GaInO$_{4}$Zn (space group P2/m), In-site W, Ga and Zn ordered in rows, charge +1, spin 1, on the In site with 6 O at a mean 2.19 Å, about C2h symmetry, nucleus: Zn with 4 O at 1.96 to 2.04 Å, 3.55 Å from the atom with the most spin, mean of 4 alike
functional: r2SCAN on HSE06 geometries
remark: sensitive to the k-mesh
⁶⁷Zn electric quadrupole coupling e²qQ/h: 7.52 MHz
Voronoi atomic spin population ρ: 0.002 electrons

amorphous indium zinc oxide with an atomic In:Zn ratio of 1:1, O atom (bonded to 1 In and 2 Zn at 1.88 to 2.09 Å), defect-free, melt-quenched sample 7
functional: HSE06 on r2SCAN geometries
remark: such values missed their lab check; a learned potential made the glass
NQCC C_Q for ¹⁷O: 2.10 MHz

monolayer of MoS2, then modified (S replaced by 2 O: 2.9 per nm²), recoil ejection of MoO from the surface, collective outward surface-normal kick of MoO, 1 Mo-S and 3 Mo-O substrate bonds, Mo 1.53 Å below the highest atom, 1.40 nm² cell, 0 K
functional: r2SCAN molecular dynamics
remark: not checked against measurements; may be off, as the trajectory didn't conserve energy well; the threshold for a recoil of one of its atoms alone could be quite different
threshold recoil energy for ejection of Mo as MoO$_{3}$S: 8.96 eV

clean monoclinic HfO$_{2}$(001) surface, O atom (bonded to C, and to Hf of the surface) of intact adsorbed CoCp(CO)2, coverage 0.95 × 10¹⁴ cm⁻²
functional: r2SCAN ΔSCF on r2SCAN+rVV10 geometries
remark: its lab check passed, but had no case like this; the surface is metastable, as it has a lower form; a bond of the surface opens; less sure, as electrons probably drifted into a level that the hole pulls down
O 1s BE (vs. E$_{vac}$ of the adsorbate-free surface, one-point calibration to experiment): 537.11 eV
O 1s BE shift from the substrate signal: 1.06 eV
relaxation contribution to the O 1s chemical shift with respect to the substrate peak: 0.48 eV

α-cristobalite SiO$_{2}$(101) surface with 4.9 single silanol groups per nm², band of the bend of OH bonded to Si (mixed with the Si-O stretch of OH bonded to Si; motion of the slab's own bonds; the higher in wavenumber of 2 such; 2 modes per cell) at the reacting site after the step O-SiMe3* + AlCl3 → O-AlCl2* + SiMe3Cl (earlier: SiMe3(NMe2) binds at O-H and loses NMe2 as HNMe2), 1.6 nm² per periodic cell
functional: rev-vdW-DF2
remark: such values missed their lab check in r2SCAN+rVV10; the product may have lower forms
intensity-weighted mean harmonic frequency: 969 cm-1

F-terminated Si$_{0.5}$Ge$_{0.5}$(100)-(2×1) surface with one F per dimer atom, etch step F(g) → F (on its neighbour Si), with the surface's Si-Si parted (the first reaction of F• near the Ge-Si back bond of (*Ge)(*Si)(*SiF)GeF), near the site: one Si atom starts bonded to Si at 2.34, Si at 2.37, Si at 2.37, Ge at 2.40 Å, 1.22 nm² cell
functional: r2SCAN+rVV10
remark: one random arrangement of the alloy; the etchant has already bound at the start; the saddle may be that of another motion
Si-F separation at the saddle point (bond formed in the reaction): 2.06 angstrom
lower bound on the imaginary frequency of the transition state: 314 cm-1

hexagonal GaN, Fe–Al defect pair (Fe$_{Ga}$–Al$_{Ga}$), charge 0, spin 5/2, about C1 symmetry, nucleus: Fe with 4 N at 1.96 to 1.97 Å, part of the defect and with the most spin
functional: r2SCAN on HSE06 geometries
remark: transition-metal guests' couplings missed their lab check; the orbital term is left out, and may be large
⁵⁷Fe Fermi contact coupling: -10.9 MHz
anisotropic ⁵⁷Fe hyperfine coupling constant b (A∥ = a + 2b): 0.05 MHz

HfZrO4 (space group Pc), C on O's site next to interstitial H, on the O site with 1 Hf + 2 Zr neighbours at a mean 2.11 Å, net spin 0 μB at charge +1 and 1 μB at charge 0
functional: HISS
remark: a lower electronic state was found; one charge is never the lowest (negative U); from an extrapolated curve; such values missed their lab check
Franck–Condon shift d$_{FC}$ in charge state 0, from the geometry of charge state +1: 3.63 eV

one carbon atom on suspended defect-free monolayer 1H-WS$_{2}$
functional: RPBE-D3(0) on r2SCAN+rVV10 geometries
remark: r2SCAN+rVV10 missed the one such barrier measured; the top is a crossing of two spin states, not a saddle; a lower state that displaces an atom of the sheet isn't counted; partly strain, at r2SCAN+rVV10's lattice constant
barrier to pass through the sheet from its deepest site: 1.50 eV

parallel bilayer of CdI$_{2}$-type ZnCl$_{2}$ in AbC AbC stacking, atomic planes listed from the bottom, A/B/C for anions and a/b/c for cations
functional: HSE06 on r2SCAN+rVV10 geometries
remark: not checked against measurements
vacuum-aligned VBM (top-side vacuum, at fractional distance 0.22 from Γ to M): -8.750 eV
VBM weight on layer 1 from the bottom: 50 %
VBM weight on layer 2 from the bottom: 50 %
zone-center conduction-band minimum (CBM) measured from the upper-surface vacuum level: -2.720 eV
projected weight of the lowest-energy conduction band state on layer 1 from the bottom: 50 %
projected weight of the lowest-energy conduction band state on layer 2 from the bottom: 50 %

Pt(acac)2/O$_{2}$ thermal ALD of Pt on the Pt(111) substrate with an extra H$_{2}$ step ending each cycle, doses: 10 Pa for 2 s then 100 Pa for 10 s then 100 Pa for 10 s, with 5 s purges, acac: acetylacetonate
functional: a mean-field microkinetic model on rev-vdW-DF2 (worse than guessing on published processes)
remark: this model missed its lab check; the model has no sink for the precursor's carbon, so any that stays limits growth; the precursor may go on decomposing, so the real window may end far lower; the film may be impure
ALD window lower temperature limit, 50–400 °C scan: 175 °C

gaseous SF4Br, name: bromotetrafluorosulfur
functional: binary-encounter-Bethe (BEB) theory on Hartree-Fock orbitals with an ωB97M-V threshold
remark: not checked against measurements; a species has a lower, rearranged form
k$_{iz}$ (Maxwellian, T$_{e}$ = 2 eV): 6.7e-17 m³/s
k$_{iz}$ (Maxwellian, T$_{e}$ = 3 eV): 7.5e-16 m³/s
k$_{iz}$ (Maxwellian, T$_{e}$ = 5 eV): 6.6e-15 m³/s
k$_{iz}$ (Maxwellian, T$_{e}$ = 10 eV): 4.5e-14 m³/s

reactant adduct in the vapor-phase ligand-exchange step ScH$_{2}$Br + AlH$_{3}$ → ScH$_{3}$ + AlH$_{2}$Br, singlet spin state
functional: ωB97X-D3(BJ)
entropy relative to the separated reactants at 298 K and 1 bar: -139.1 J/(mol K)
bond length d_Sc–Al of the additional bond between the two reacting species: 2.84 angstrom
MBO(Sc–Al) for the additional bond between reactants 1 and 2: 0.37
bond length d_H–Al of the additional bond between the two reacting species: 1.72 angstrom
MBO(H–Al) for the additional bond between reactants 1 and 2: 0.50
Σq_Hirshfeld (atoms of reactant 1): 0.05 e

N dangling bond (backed by two Si) with added F near the interface of Si$_{3}$N$_{4}$ on the polar faces of GaN, 2.5 Å inside the a-Si$_{3}$N$_{4}$ layer, measured from interface 2 with the N-face (000$\bar{1}$) of GaN
functional: DFT (r2SCAN)
remark: one site in one model; a lower structure may be missing; the passivant doesn't stay bonded at the defect; the defect moves or rebonds away from this site; the same calculation in HSE06 missed its lab check
thermodynamic charge transition level ε(+1/0) referenced to the GaN valence band maximum: 1.76 eV

B4 OZn, vacancy–Si defect pair (V$_{O}$–Si$_{Zn}$), net spin moment: 1 μB for charge +3, 0 μB for charge +2
functional: DD-r2SCAN
remark: one charge is never the lowest (negative U); the pair isn't bound at some charges; such values missed their lab check
0 K emission peak width (FWHM) for capture of a CBM electron by the +3 charge state: 0.34 eV
luminescence band width at 0 K for capture of a hole by the defect with charge +2: 0.42 eV

hexagonal MoTe$_{2}$, interstitial Ag atom
functional: DD-RSH-CAM
r$_{min}$(Ag–Te), charge state q = +1: 2.83 angstrom
r$_{min}$(Ag–Te), charge state q = 0: 2.83 angstrom

one oxygen atom on suspended monolayer 1H-MoS$_{2}$ with a single top-side sulfur vacancy
functional: rev-vdW-DF2 on r2SCAN+rVV10 geometries
remark: r2SCAN+rVV10 missed the one such barrier measured; bonds of the sheet break open; the guest pulls one of the sheet's atoms from its place; assumes that the spin changes freely; partly strain, at r2SCAN+rVV10's lattice constant
activation energy for crossing the sheet downward from its landing site: 6.18 eV
barrier to pass through the sheet from where it lands, from below: 2.63 eV

reaction Rh(C2H4)2(Cp)* → Rh(cyclo[CCHCHCHCH])(C2H4)2* + H* on Si-terminated MnP-type RhSi(011) (axes b < a < c)
functional: harmonic transition-state theory on optB88-vdW//rev-vdW-DF2
remark: the same calculation in rev-vdW-DF2 missed its lab check on barriers; an adsorbate's ring lies on the surface, and has nearly left its metal
log10 of the reverse rate coefficient in s⁻¹ per surface site at 300 °C, for unit coverages of the reacting species: -1.1

h-BN (space group P6$_{3}$/mmc), vacancy–Si defect pair (V$_{B}$–Si$_{B}$), at the measured lattice, charge -3, spin 1/2, about C1 symmetry, nucleus: N with 2 B at 1.44 to 1.57 Å and 1 Si at 1.69 Å, part of the defect, 1.69 Å from the atom with the most spin
functional: DD-PBE0 on HSE06 geometries
a$_{iso}$(¹⁴N): 24.9 MHz
¹⁴N anisotropic hyperfine constant b (A∥ = a + 2b): 4.29 MHz
C$_{Q}$(¹⁴N): -3.33 MHz
Voronoi atomic spin population ρ: 0.075 electrons

zinc-blende GaP (space group F$\bar{4}$3m), Ga-site Hf, charge -1, spin 1, about C3v symmetry, nucleus: P with 3 Ga at 2.34 Å and 1 Hf at 2.48 Å, 2.48 Å from the atom with the most spin, mean of 3 alike
functional: hybrid DFT (HSE06)
remark: the isotropic part lacks core polarization
isotropic hfcc a(³¹P): -49.1 MHz
dipolar ³¹P hyperfine coupling T (A∥ = A$_{iso}$ + 2T): -0.67 MHz

Ge–H cleavage of GeH$_{2}$(GeH$_{3}$)-H by NH$_{2}$O⁻ (germanium cluster model, aqueous), explicit solvation by 3 further H2O, 1 mol dm⁻³ etchant, by an associative mechanism
functional: PBE0-D3(BJ)/SMD//B3LYP-D4
remark: this method missed its lab check; ωB97M-V's barriers for Ge and SiGe are far above those from measured etch rates
Gibbs free energy barrier at 25 °C (largest rise from the reactants or any preceding minimum): 123.2 kJ/mol
log10 of the per-bond transition state theory rate in s⁻¹ at 25 °C in 1 M etchant: -8.8

(0001) face of hexagonal-phase La$_{2}$O$_{3}$ after hydroxylation, with OH at an areal density of 10.0 nm⁻², Si atom (in SiH2; bonded to 2 H, and to 2 O of the surface) of reacted SiH2Cl2 (split into SiH2 (on O) and 2 × Cl (on La)), coverage 0.83 × 10¹⁴ cm⁻²
functional: r2SCAN on r2SCAN+rVV10 geometries
remark: one of several forms of this termination; the surface is metastable, as it has a lower form; other products may be lower
Bader charge on Si in the ground state: 2.91 e

loss of the CH$_{3}$C(O)CHC(CH$_{2}$)O ligand from adsorbed Ir(CH$_{3}$C(O)CHC(CH$_{2}$)O)(C$_{2}$H$_{4}$)$_{2}$, giving Ir(C$_{2}$H$_{4}$)$_{2}$* + CH$_{3}$C(O)CHC(CH$_{2}$)O*, on Ir(100)
functional: RPBE//rev-vdW-DF2
remark: this method puts whole depositions too far uphill; a bond is so stretched that an adsorbate may be little more than its pieces
energy of reaction with all species adsorbed separately: -0.58 eV

Ge–Ge bond scission by HF$_{2}$⁻ in water for the germanium model cluster GeH$_{2}$(GeH$_{3}$)–GeH$_{3}$, 6 additional explicit water molecules, 1 M etchant, direct pathway without adduct formation
functional: B3LYP-D4/C-PCM
remark: this method missed its lab check; rough, as its top isn't a saddle; ωB97M-V's barriers for Ge and SiGe are far above those from measured etch rates
Gibbs energy change at 25 °C on going from the structure at the foot of the ωB97M-V barrier to the one at its top: 160.1 kJ/mol

the gas-phase ligand exchange SiBr4 + BCl3 → SiBr3Cl + BBrCl2
functional: ωB97X-D3(BJ)
r(Si–Br) of the reacting bond in the first reactant: 2.18 angstrom
first-reactant Mayer bond order for the Si–Br bond that undergoes reaction: 1.26
Hirshfeld stockholder charge of the first reactant's silicon atom: 0.25 e
second reactant's reacting B–Cl bond length: 1.74 angstrom
Mayer bond order of the reacting B-Cl bond in the second reactant: 1.33
Hirshfeld atomic charge q(B) in the second reactant: 0.16 e

bixbyite In2O3 (space group Ia-3), Zn on In's site next to interstitial H, on the In site with 6 O neighbours at a mean 2.19 Å, net spin 1 μB at charge +1 and 0 μB at charge 0, in a metastable form at charge 0
functional: hybrid DFT (HSE06)
donor level (+/0) above E$_{v}$: 0.53 eV
donor level (+/0) below E$_{c}$: 2.07 eV

IrO$_{2}$ (space group P4$_{2}$/mnm), Ir-site Pt, Δμ$_{i}$ ≤ 0 and vacancy E$_{f}$ ≥ 0 as the only bounds on the rich limits, no limits from other compounds
functional: PBEsol on r2SCAN geometries
remark: not checked against measurements
heat of solution of bulk platinum at the Ir-rich limit: 1.07 eV
heat of solution of bulk platinum at the O-rich limit: -1.59 eV

monoclinic O$_{2}$Zr (space group P2$_{1}$/c), Zr-site Tc, charge 0, spin 3/2, about C1 symmetry, nucleus: O with 3 Zr at 2.08 to 2.16 Å, 2.77 Å from the atom with the most spin
functional: DD-PBE0 on HSE06 geometries
isotropic ¹⁷O hyperfine constant A$_{iso}$: -6.00 MHz
axial component of the ¹⁷O hyperfine tensor, (A∥ − A$_{iso}$)/2: -1.74 MHz
C$_{Q}$(¹⁷O): 1.66 MHz
Voronoi atomic spin population ρ: 0.034 electrons

bare Cu(100), surface Cu atom (bonded to 8 Cu, and to Ti of the adsorbate; level with the adsorbate-free surface's top heavy atom; one of 3 alike) beside the adsorbed product of the step Ti(NMe2)4 → Ti(NMe2)3* + NMe2*, coverage 0.99 per nm²
functional: PBEsol ΔSCF on r2SCAN+rVV10 geometries
remark: its lab check passed, but had no case like this; the product may have lower forms
BE(Cu 2p3/2) relative to the Fermi edge with single-line experimental calibration: 932.65 eV
Cu 2p3/2 BE shift from the substrate signal: -0.16 eV

the reaction Hf(N(CH3)2)3(Cp)* → Hf(N(CH3)2)3* + (Cp)* on Si-terminated HfSi(210) (axes b < c < a)
functional: r2SCAN+rVV10//rev-vdW-DF2
remark: this method puts whole depositions too far uphill
energy of reaction with all species adsorbed separately: -1.55 eV

a-In–Ga–Zn–O with cation ratio In:Ga:Zn = 5:1:6, O atom (neighbours Ga at 1.94 Å (which has 5 O), In at 2.04 Å (6 O), In at 2.09 Å (5 O); 2.55 Å from the defect) at interstitial H (charge -1; as H on metal; nearest metals In at 1.8 Å, In at 1.9 Å, In at 2.8 Å, Ga at 3.1 Å and In at 3.5 Å)
functional: r2SCAN ΔSCF
remark: not checked against measurements; a learned potential made the glass; usually not the lowest form at this charge; includes a lasting rearrangement of the glass; without the cell's charged background, about 0.2 eV higher per unit of positive charge
core-electron binding energy shift ΔCEBE of O 1s from the O mean in the defect-free film: -0.77 eV

SiH$_{3}$Cl* → SiH$_{3}$* + Cl* on F-precovered, Si-terminated tetragonal MoSi$_{2}$(112) (16.9 F/nm²), slab cell with a surface area of 1.24 nm²
functional: optB88-vdW//rev-vdW-DF2
remark: the same calculation in rev-vdW-DF2 missed its lab check on clean surfaces' barriers; the surface itself rearranges; the layer has a lower arrangement that the search missed; may include a further rebuilding of the surface
barrier height from the adsorbed reactant to the transition state: 2.87 eV